Calculated properties

ωB97M-V//ωB97X-D3(BJ) predicts that the gas-phase ion-pair formation e⁻ + SnH2(iPr) → SnH(iPr)⁺ + H⁻ + e⁻ (remark: not checked against measurements) has a thermochemical threshold energy at 0 K of 8.87 eV. GGA-PBEsol gives Mo at the Σ11 (113)[1-10] symmetric tilt grain boundary in fcc Cu (substituting for Cu, 1.18 solute atoms per nm²) (remark: the functionals differ on the solute's moment) a magnetic moment of the Mo solute of 0.00 μB. PBEsol ΔSCF on r2SCAN+rVV10 geometries predicts that a surface Ga atom (bonded to 4 O, and to N of the adsorbate; 0.6 Å below the adsorbate-free surface's top heavy atom) beside intact adsorbed Ta(NMe2)5 on amorphous InGaZnO4 with 6.9 OH groups/nm² (coverage 0.86 per nm²) (remark: its lab check passed, but had no case like this; one small patch, and a learned potential made the glass; the surface is metastable, as it has a lower form; its calibration, in a metal, may not carry over; at best metastable, as a reacted form is lower) has a core-level Ga 2p3/2 binding energy (from the vacuum level of the adsorbate-free surface, calibrated to one measured line) of 1121.61 eV. B2GP-PLYP-D3(BJ)//ωB97X-D3(BJ) predicts that the SnCl2⁺ + Br + 2e⁻ channel in electron ionization of gaseous SnCl2Br (remark: not checked against measurements) has a thermochemical threshold energy at 0 K of 11.25 eV. HSE06 ΔSCF predicts that a Zr atom (bonded to 7 O at 2.04 to 2.25 Å; 6.3 Å into the orthorhombic Hf0.5Zr0.5O2 from the interface) in a stack of (100)-oriented orthorhombic Hf0.5Zr0.5O2 on amorphous SiO2 (remark: atoms' shifts narrowly missed their lab check; one small model of the interface; the alloy is an ordered stand-in) has a core-level Zr 3d binding-energy shift (relative to the mean line inside the orthorhombic Hf0.5Zr0.5O2) of -0.01 eV. r²SCAN predicts that an O atom (bonded to 2 In and 2 Zn at 2.05 to 2.14 Å) in amorphous In-Ga-Zn-O (In:Ga:Zn = 4:2:3) (defect-free, quenched sample 3) (remark: such values missed their lab check; a learned potential made the glass) has a quadrupole coupling C_Q of ¹⁷O of 1.52 MHz and a field-gradient asymmetry η of 0.78. r2SCAN on r2SCAN+rVV10 geometries predicts that a surface Al atom (bonded to 6 Ru and 4 Al, and to Ru of the adsorbate; level with the adsorbate-free surface's top heavy atom; one of 2 alike) beside reacted Ru(EtCp)2 (split into C14H17Ru (on Al and Ru) and H (on Ru)) on clean RuAl(110) (coverage 1.00 per nm²) (remark: other products may be lower) has a Bader charge of Al (ground state) of 1.92 e, a Bader charge of Al (with the core hole, counting its charge) of 0.48 e and a range of the initial-state Al 2p3/2 shifts over the like atoms (highest less lowest) of 0.21 eV. PBEsol on HSE06 geometries gives a Si(Hf)-V(O) pair in m-HfO2 (charge -1, spin 1/2, on the O site with 3 Hf at a mean 2.08 Å, about C1 symmetry, nucleus: Hf with 6 O at 2.02 to 2.20 Å, 3.42 Å from the atom with the most spin) (remark: the isotropic part lacks core polarization) an isotropic ¹⁷⁷Hf hyperfine coupling a of 32.7 MHz and an axial ¹⁷⁷Hf hyperfine coupling b (A∥ = a + 2b) of 2.47 MHz. RPBE ΔSCF on r2SCAN+rVV10 geometries predicts that a surface Ru atom (bonded to H and 9 Ru, and to C and Si of the adsorbate; 0.1 Å above the adsorbate-free surface's top heavy atom) beside reacted SiMe3Cl (split into C3H9Si (on Ru) and Cl (on Ru)) on clean Ru(0001) (coverage 0.99 per nm²) (remark: its lab check passed, but had no case like this; other products may be lower) has a core-level Ru 3d5/2 binding energy (from the Fermi level, calibrated to one measured line) of 279.71 eV and a core-level Ru 3d5/2 binding-energy shift (relative to the substrate's own line) of -0.29 eV. LDA on rescaled PBEsol geometries predicts that the [010] step on the (100) surface of cubic Ir (No. 225) (unreconstructed, one layer high, from the vicinal (701) surface with terraces 13.4 Å wide) (remark: the same calculation in r2SCAN+rVV10 missed its lab check) has a step formation energy per period of 563 meV and a step formation energy per length of 147.1 meV/Å. RPBE+D4 gives Th at the coincidence interface between Ir(111) and bilayer graphene (one solute atom per 0.83 nm², matched at 13:16 surface cells, rotated by 13.9°, graphene strained by -0.5% and -0.5%) (remark: the same calculation in r2SCAN missed its lab check; an idealized interface, with no sites tried inside the graphene) a Rice-Wang change in the work of separation per solute atom (negative if embrittling) (solute on the Ir fracture surface) of -0.01 eV. RPBE//rev-vdW-DF2 predicts that the reaction Al(N(CH3)2)(C2H5)2* → Al(N(CH3)2)(C2H5)* + C2H5* on Al-terminated Al3Ta(110) (remark: no saddle was found on the path) has an energy of the proposed path's top above the adsorbed reactant of 0.04 eV and an energy of the proposed path's top relative to the gas-phase reactant of -0.51 eV. r²SCAN gives Ru vacancy in amorphous Ru72B28 (mean over sites) (remark: not checked against measurements; a learned potential made the glass; sites were chosen for an easy hop of the host's atom) a barrier for a neighbouring Ru atom to hop in of 0.79 eV. HSE06 gives D011 Al3Ni (r2SCAN structure, axes c < a < b) a ballistic conductance per area (across the (111) plane) of 0.491 ×10¹⁵ S/m². r2SCAN+rVV10 gives an O vacancy near the interface of Si4O5N2 on Si(001) (1.9 Å into the amorphous Si4O5N2 from interface 1, total charge 0, reaction: among the atoms of Si-Si + H2O, a step that breaks Si-Si and O-H and forms Si-H and Si-H) (remark: one path at one site in one model; a more direct path may be much lower; not checked against measurements) an energy of the transition state relative to the neutral site alone and H2O in the gas of 1.20 eV. RPBE gives a single C adatom on Ni(111) a distance to the nearest Ni atom (at the easiest hop's saddle) of 1.73 Å, a height above the clean surface's outermost atom (at the easiest hop's saddle) of 0.82 Å, a Bader charge (at the easiest hop's saddle) of -0.63 e and a magnitude of its Hirshfeld spin moment (at the easiest hop's saddle) of 0.03 μB. HSE06 predicts that Ce(Al) in wurtzite AlN (charge +1) has an on-site force constant of Ce (softest direction) of 20.4 eV/Å², an on-site force constant of Ce (intermediate direction) of 22.7 eV/Å² and an on-site force constant of Ce (stiffest direction) of 22.7 eV/Å². LDA predicts that m-HfO2 (space group P21/c) with uncompensated oxygen vacancies at 1.56% of oxygen sites (clamped to the polar phase's (111) plane at 0% biaxial strain, in its own lowest orientation, Hf32O63 cell) (remark: not checked against measurements; the monoclinic phase is strongly distorted) has a mean static permittivity (at fixed strain) of 22.1, a static permittivity normal to the film (at fixed strain, with its long axis at about 55° to the film's normal, its twofold axis at about 55° to the film's normal and the normal within its acute angle) of 19.4, a mean optical permittivity of 5.14, a lowest principal static permittivity (at fixed strain) of 15.2, a middle principal static permittivity (at fixed strain) of 21.0 and a highest principal static permittivity (at fixed strain) of 30.2. HSE06 ΔSCF on r2SCAN+rVV10 geometries gives a C atom (in C4H10Al; bonded to 2 H, C and Al; one of 2 alike) of the adsorbed product of the step N-H* + AlEt3 → N-AlEt2* + C2H6 on NH2- and NH-covered beta-phase Si3N4(0001) (6.0 and 6.0 per nm², respectively) (coverage 0.67 per nm²) (remark: its lab check passed, but had no case like this; the product may have lower forms) a core-level C 1s binding energy (from the vacuum level of the adsorbate-free surface, calibrated to one measured line) of 286.85 eV. r2SCAN+rVV10 gives wurtzite BeO with Zn on 50% of the cation sites (stress-free, one quasi-random Be24Zn24O48 cell) (remark: not checked against measurements) an electromechanical coupling kt² of 5.1 %. rev-vdW-DF2 gives tailed-C7 adsorbed on Rh(211) (tailed-C7: a ring of six bare carbon atoms with a seventh on it) (remark: this method missed its lab check) a formation energy (against CH4(g) and H2(g)) of 11.41 eV. r2SCAN+rVV10 predicts that free-standing defect-free h-BN monolayer with one Rh adatom, at 2% biaxial tensile strain (at the transition state for passing through) has a distance from the sheet's mid-plane of 0.08 Å, a Bader charge of Rh of 0.05 e, a Hirshfeld moment of Rh of 0.69 μB, a net spin moment of 1 μB, a shortest Rh-B distance of 1.90 Å and a shortest Rh-N distance of 1.94 Å. LDA gives polar orthorhombic (Pca21) Hf0.5Zr0.5O2 with Si on 3.12% of the cation sites (stress-free, one quasi-random Zr16Hf15SiO64 cell) (remark: not checked against measurements) a lattice constant a of 5.191 Å, a lattice constant b of 4.980 Å and a lattice constant c of 5.011 Å. r2SCAN+rVV10 predicts that Na adatom on a free-standing 1H-MoS2 monolayer with two neighbouring V_S2 column vacancies, top and bottom S missing in each (at the transition state for passing through) has a deformation energy of the sheet of 1.89 eV.